Computed values

* HfFeCl6 in C2/c, No. 15: r²SCAN+U+rVV10 mean atoms-in-molecules (AIM) charge on Fe 1.37 e, mean atoms-in-molecules (AIM) charge on Hf 2.50 e, mean atoms-in-molecules (AIM) charge on Cl -0.64 e